Simulation summary

formula	symmetry	method	result
TiOs₃B₈	P6₃/mmc	r2SCAN	minimum over directions of the r2SCAN phonon-limited resistivity ρ at room temperature 4.14 uOhm cm; resistivity anisotropy ρ_max/ρ_min (r2SCAN) 14.10; r2SCAN electron-phonon resistivity at 77 K in the Ziman approximation 0.83 uOhm cm; phonon-limited temperature coefficient of resistivity α (300 K) 0.497 % per K; τ_Drude (300 K, r2SCAN) 19.7 fs; ħω_p (r²SCAN) 4.78 eV
Ti₂NbWC₄	P2/m	r2SCAN	minimum over directions of the r2SCAN phonon-limited resistivity ρ at room temperature 29.71 uOhm cm; resistivity anisotropy ρ_max/ρ_min (r2SCAN) 1.29; r2SCAN electron-phonon resistivity at 77 K in the Ziman approximation 4.61 uOhm cm; temperature coefficient of the phonon-limited resistivity at room temperature in r2SCAN 0.415 % per K; τ_Drude (300 K, r2SCAN) 4.8 fs; ħω_p (r²SCAN) 5.42 eV
Mg₂HfB₆	Cmmm	r2SCAN	minimum over directions of the r2SCAN phonon-limited resistivity ρ at room temperature 6.87 uOhm cm
Lu₂Sc₆MgIr₉	R3̄	r2SCAN	minimum over directions of the r2SCAN phonon-limited resistivity ρ at room temperature 2.97 uOhm cm; resistivity anisotropy ρ_max/ρ_min (r2SCAN) 1.02; r2SCAN electron-phonon resistivity at 77 K in the Ziman approximation 0.49 uOhm cm; temperature coefficient of the phonon-limited resistivity at room temperature in r2SCAN 0.365 % per K; Drude transport lifetime τtr at room temperature 84.1 fs; ħω_p (r²SCAN) 4.41 eV
Zr₄BeB₃N₂	R3m	r2SCAN	minimum over directions of the r2SCAN phonon-limited resistivity ρ at room temperature 16.14 uOhm cm; resistivity anisotropy ρ_max/ρ_min (r2SCAN) 1.73; Ziman resistivity ρe-ph at T = 77 K 1.49 uOhm cm; temperature coefficient of the phonon-limited resistivity at room temperature in r2SCAN 0.470 % per K; τ_Drude (300 K, r2SCAN) 9.2 fs; ħω_p (r²SCAN) 4.88 eV
Pm₅Ni₂	C2/c	r2SCAN	minimum over directions of the r2SCAN phonon-limited resistivity ρ at room temperature 231.72 uOhm cm
Zr2NbBeB5	P3m1	r2SCAN	minimum over directions of the r2SCAN phonon-limited resistivity ρ at room temperature 10.49 uOhm cm
Dy5Ga2Sn9	Immm	r2SCAN	minimum over directions of the r2SCAN phonon-limited resistivity ρ at room temperature 25.48 uOhm cm
Li₃PtGe₂	I4₁/amd	r2SCAN	minimum over directions of the r2SCAN phonon-limited resistivity ρ at room temperature 21.86 uOhm cm; resistivity anisotropy ρ_max/ρ_min (r2SCAN) 1.76; r2SCAN electron-phonon resistivity at 77 K in the Ziman approximation 4.34 uOhm cm; temperature coefficient of the phonon-limited resistivity at room temperature in r2SCAN 0.366 % per K; τ_Drude (300 K, r2SCAN) 9.2 fs; ħω_p (r²SCAN) 4.55 eV
In7SnO12	R-3	r2SCAN	minimum over directions of the r2SCAN phonon-limited resistivity ρ at room temperature 10.79 uOhm cm; resistivity anisotropy ρ_max/ρ_min (r2SCAN) 1.05; Ziman resistivity ρe-ph at T = 77 K 0.30 uOhm cm; temperature coefficient of the phonon-limited resistivity at room temperature in r2SCAN 0.543 % per K; τ_Drude (300 K, r2SCAN) 50.3 fs; ħω_p (r²SCAN) 2.95 eV
ScO	P6₃/mmc	r2SCAN	minimum over directions of the r2SCAN phonon-limited resistivity ρ at room temperature 26.74 uOhm cm; resistivity anisotropy ρ_max/ρ_min (r2SCAN) 3.27; r2SCAN electron-phonon resistivity at 77 K in the Ziman approximation 3.99 uOhm cm; temperature coefficient of the phonon-limited resistivity at room temperature in r2SCAN 0.423 % per K; τ_Drude (300 K, r2SCAN) 12.2 fs; ħω_p (r²SCAN) 2.84 eV
Ti₅HgB₈	R3̄m	r2SCAN	minimum over directions of the r2SCAN phonon-limited resistivity ρ at room temperature 15.66 uOhm cm; resistivity anisotropy ρ_max/ρ_min (r2SCAN) 3.87; r2SCAN electron-phonon resistivity at 77 K in the Ziman approximation 2.37 uOhm cm; temperature coefficient of the phonon-limited resistivity at room temperature in r2SCAN 0.423 % per K; τ_Drude (300 K, r2SCAN) 25.7 fs; ħω_p (r²SCAN) 3.03 eV
Zr₅BC₄	I4/m	r2SCAN	minimum over directions of the r2SCAN phonon-limited resistivity ρ at room temperature 10.55 uOhm cm; resistivity anisotropy ρ_max/ρ_min (r2SCAN) 1.14; r2SCAN electron-phonon resistivity at 77 K in the Ziman approximation 0.61 uOhm cm; phonon-limited temperature coefficient of resistivity α (300 K) 0.504 % per K; τ_Drude (300 K, r2SCAN) 22.6 fs; ħω_p (r²SCAN) 4.33 eV
NiBeP	F-43m	r2SCAN	minimum over directions of the r2SCAN phonon-limited resistivity ρ at room temperature 18.92 uOhm cm; resistivity anisotropy ρ_max/ρ_min (r2SCAN) 1.00; r2SCAN electron-phonon resistivity at 77 K in the Ziman approximation 2.83 uOhm cm; phonon-limited temperature coefficient of resistivity α (300 K) 0.383 % per K; τ_Drude (300 K, r2SCAN) 4.9 fs; ħω_p (r²SCAN) 7.26 eV
CsTi₆Ge₂Si₄Te₆	Fmmm	r2SCAN	minimum over directions of the r2SCAN phonon-limited resistivity ρ at room temperature 16.19 uOhm cm; resistivity anisotropy ρ_max/ρ_min (r2SCAN) 392.49; r2SCAN electron-phonon resistivity at 77 K in the Ziman approximation 2.75 uOhm cm; temperature coefficient of the phonon-limited resistivity at room temperature in r2SCAN 0.396 % per K; τ_Drude (300 K, r2SCAN) 25.1 fs; ħω_p (r²SCAN) 2.78 eV
Dy₂Ni₂Sn	P4/mbm	r2SCAN	minimum over directions of the r2SCAN phonon-limited resistivity ρ at room temperature 18.02 uOhm cm
Ti₄NbCN₄	I4/mmm	r2SCAN	minimum over directions of the r2SCAN phonon-limited resistivity ρ at room temperature 21.63 uOhm cm; resistivity anisotropy ρ_max/ρ_min (r2SCAN) 1.11; r2SCAN electron-phonon resistivity at 77 K in the Ziman approximation 1.98 uOhm cm; temperature coefficient of the phonon-limited resistivity at room temperature in r2SCAN 0.424 % per K; τ_Drude (300 K, r2SCAN) 4.4 fs; ħω_p (r²SCAN) 7.09 eV
LaC6O	P-3m1	r2SCAN	minimum over directions of the r2SCAN phonon-limited resistivity ρ at room temperature 46.85 uOhm cm; resistivity anisotropy ρ_max/ρ_min (r2SCAN) 46.20; Ziman resistivity ρe-ph at T = 77 K 14.48 uOhm cm; temperature coefficient of the phonon-limited resistivity at room temperature in r2SCAN 0.353 % per K; τ_Drude (300 K, r2SCAN) 4.5 fs; ħω_p (r²SCAN) 3.94 eV
TbB₂C₂	P4/mbm	r2SCAN	minimum over directions of the r2SCAN phonon-limited resistivity ρ at room temperature 16.31 uOhm cm; resistivity anisotropy ρ_max/ρ_min (r2SCAN) 1.03; r2SCAN electron-phonon resistivity at 77 K in the Ziman approximation 1.36 uOhm cm; phonon-limited temperature coefficient of resistivity α (300 K) 0.476 % per K; τ_Drude (300 K, r2SCAN) 10.6 fs; ħω_p (r²SCAN) 5.29 eV
ScMgCuAu	F4̄3m	r2SCAN	minimum over directions of the r2SCAN phonon-limited resistivity ρ at room temperature 14.88 uOhm cm; resistivity anisotropy ρ_max/ρ_min (r2SCAN) 1.00; r2SCAN electron-phonon resistivity at 77 K in the Ziman approximation 3.01 uOhm cm; temperature coefficient of the phonon-limited resistivity at room temperature in r2SCAN 0.349 % per K; τ_Drude (300 K, r2SCAN) 9.3 fs; ħω_p (r²SCAN) 5.93 eV
rock-salt LuS	Fm-3m	r2SCAN	minimum over directions of the r2SCAN phonon-limited resistivity ρ at room temperature 25.83 uOhm cm; resistivity anisotropy ρ_max/ρ_min (r2SCAN) 1.00; r2SCAN electron-phonon resistivity at 77 K in the Ziman approximation 5.44 uOhm cm; temperature coefficient of the phonon-limited resistivity at room temperature in r2SCAN 0.348 % per K; τ_Drude (300 K, r2SCAN) 3.5 fs; ħω_p (r²SCAN) 7.39 eV
Na₄Ca₂N	P3̄m1	r2SCAN	minimum over directions of the r2SCAN phonon-limited resistivity ρ at room temperature 3.67 uOhm cm; resistivity anisotropy ρ_max/ρ_min (r2SCAN) 34.71; r2SCAN electron-phonon resistivity at 77 K in the Ziman approximation 0.96 uOhm cm; temperature coefficient of the phonon-limited resistivity at room temperature in r2SCAN 0.360 % per K; τ_Drude (300 K, r2SCAN) 45.4 fs; ħω_p (r²SCAN) 4.45 eV
stumpflite (PtSb)	-	r2SCAN	minimum over directions of the r2SCAN phonon-limited resistivity ρ at room temperature 17.15 uOhm cm; resistivity anisotropy ρ_max/ρ_min (r2SCAN) 1.23; Ziman resistivity ρe-ph at T = 77 K 3.98 uOhm cm; temperature coefficient of the phonon-limited resistivity at room temperature in r2SCAN 0.342 % per K; τ_Drude (300 K, r2SCAN) 6.3 fs; ħω_p (r²SCAN) 6.51 eV
Hf₃Be₄C₅	R3̄m	r2SCAN	minimum over directions of the r2SCAN phonon-limited resistivity ρ at room temperature 11.79 uOhm cm; resistivity anisotropy ρ_max/ρ_min (r2SCAN) 2.64; r2SCAN electron-phonon resistivity at 77 K in the Ziman approximation 0.96 uOhm cm; temperature coefficient of the phonon-limited resistivity at room temperature in r2SCAN 0.538 % per K; τ_Drude (300 K, r2SCAN) 27.9 fs; ħω_p (r²SCAN) 3.43 eV
DyCuZnSi2	I-4m2	r2SCAN	minimum over directions of the r2SCAN phonon-limited resistivity ρ at room temperature 25.72 uOhm cm; resistivity anisotropy ρ_max/ρ_min (r2SCAN) 1.06; r2SCAN electron-phonon resistivity at 77 K in the Ziman approximation 4.36 uOhm cm; temperature coefficient of the phonon-limited resistivity at room temperature in r2SCAN 0.372 % per K; τ_Drude (300 K, r2SCAN) 12.9 fs; ħω_p (r²SCAN) 3.77 eV
Li₂PtAg₂	R3̄m	r2SCAN	minimum over directions of the r2SCAN phonon-limited resistivity ρ at room temperature 2.90 uOhm cm; resistivity anisotropy ρ_max/ρ_min (r2SCAN) 6.53; r2SCAN electron-phonon resistivity at 77 K in the Ziman approximation 0.73 uOhm cm; temperature coefficient of the phonon-limited resistivity at room temperature in r2SCAN 0.363 % per K; Drude transport lifetime τtr at room temperature 23.9 fs; ħω_p (r²SCAN) 7.13 eV
Li₂BC₅	Cmcm	r2SCAN	minimum over directions of the r2SCAN phonon-limited resistivity ρ at room temperature 4.21 uOhm cm; resistivity anisotropy ρ_max/ρ_min (r2SCAN) 4.01; r2SCAN electron-phonon resistivity at 77 K in the Ziman approximation 0.18 uOhm cm; phonon-limited temperature coefficient of resistivity α (300 K) 0.669 % per K; τ_Drude (300 K, r2SCAN) 36.3 fs; ħω_p (r²SCAN) 4.89 eV
SrPt2Si	R-3m	r2SCAN	minimum over directions of the r2SCAN phonon-limited resistivity ρ at room temperature 10.78 uOhm cm; resistivity anisotropy ρ_max/ρ_min (r2SCAN) 15.97; r2SCAN electron-phonon resistivity at 77 K in the Ziman approximation 2.83 uOhm cm; temperature coefficient of the phonon-limited resistivity at room temperature in r2SCAN 0.358 % per K; τ_Drude (300 K, r2SCAN) 8.3 fs; ħω_p (r²SCAN) 6.15 eV
MgRhGe	P4/nmm	r2SCAN	minimum over directions of the r2SCAN phonon-limited resistivity ρ at room temperature 24.51 uOhm cm; resistivity anisotropy ρ_max/ρ_min (r2SCAN) 1.12; r2SCAN electron-phonon resistivity at 77 K in the Ziman approximation 4.37 uOhm cm; temperature coefficient of the phonon-limited resistivity at room temperature in r2SCAN 0.357 % per K; τ_Drude (300 K, r2SCAN) 8.8 fs; ħω_p (r²SCAN) 4.68 eV
DyCu₂Si₂	I4/mmm	r2SCAN	minimum over directions of the r2SCAN phonon-limited resistivity ρ at room temperature 9.25 uOhm cm; resistivity anisotropy ρ_max/ρ_min (r2SCAN) 1.07; r2SCAN electron-phonon resistivity at 77 K in the Ziman approximation 1.33 uOhm cm; temperature coefficient of the phonon-limited resistivity at room temperature in r2SCAN 0.384 % per K; τ_Drude (300 K, r2SCAN) 18.8 fs; ħω_p (r²SCAN) 5.19 eV
HoPdGa	Pnma	r2SCAN	minimum over directions of the r2SCAN phonon-limited resistivity ρ at room temperature 33.31 uOhm cm
Li₄Mg₂GaAl	P4̄m2	r2SCAN	minimum over directions of the r2SCAN phonon-limited resistivity ρ at room temperature 8.61 uOhm cm; resistivity anisotropy ρ_max/ρ_min (r2SCAN) 1.16; r2SCAN electron-phonon resistivity at 77 K in the Ziman approximation 1.14 uOhm cm; temperature coefficient of the phonon-limited resistivity at room temperature in r2SCAN 0.387 % per K; τ_Drude (300 K, r2SCAN) 14.3 fs; ħω_p (r²SCAN) 6.15 eV